First-principles data

Task: estimate the HSE12 result for a NbW8(100) slab in I4/mmm, #139 (19.0 Å film) (remark: doubtful: it includes the strain energy of another functional's geometry).
Answer: surface energy 4.7 J/m2

Q: What does DFT (r2SCAN) give for the (111) surface of Cs2CeI6 in Fm-3m (13.6 Å film) (remark: doubtful: it includes the strain energy of another functional's geometry)?
A: The surface energy is 0.1 J/m2.

Q: What does EAM (force field) give for an Ag3Cu4(11-20) slab in R-3m, #166 (4.1 Å film)?
A: The surface energy is 1.2 J/m2.

Q: What does hybrid DFT (HSE06) give for a MgZrSb(001) slab in I4/mmm, #139 (14.7 Å film) (remark: doubtful: it includes the strain energy of another functional's geometry)?
A: The surface energy is 0.6 J/m2.

Q: What does SevenNet-l3i5 (machine-learned potential) give for the (100) surface of Ni2CuAl in I-4m2 (5.3 Å film)?
A: The surface energy is 2.0 J/m2.

Task: estimate the GAM result for the (100) surface of HfTiNiSi2 in I-4m2 (7.6 Å film) (remark: doubtful: it includes the strain energy of another functional's geometry).
Answer: surface energy 2.0 J/m2

Task: estimate the hybrid DFT (HSE06) result for the (001) surface of rock-salt YSb in Fm-3m (18.4 Å film) (remark: doubtful: it includes the strain energy of another functional's geometry).
Answer: surface energy 0.6 J/m2

Q: What does DFT (r2SCAN) give for a PtNiAl3(11-20) slab in P3m1, #156 (6.2 Å film)?
A: The surface energy is 1.7 J/m2.

Task: estimate the hybrid DFT (HSE06) result for a Pd5AgSn3(10-10) slab in P6_3/mcm, #193 (13.7 Å film) (remark: doubtful: it includes the strain energy of another functional's geometry).
Answer: surface energy 1.0 J/m2

Q: What does HSEsol+SOC give for a RbLi2InCl6(11-20) slab in R-3, #148 (9.6 Å film) (remark: doubtful: it includes the strain energy of another functional's geometry)?
A: The surface energy is 0.2 J/m2.

Q: What does DFT (r2SCAN) give for an AgRu(11-20) slab in R-3m, #166 (9.5 Å film)?
A: The surface energy is 1.6 J/m2.

Q: What does vdW-DF-cx give for a Pt2Al3(11-20) slab in P-3m1, #164 (8.4 Å film) (remark: doubtful: it includes the strain energy of another functional's geometry)?
A: The surface energy is 1.8 J/m2.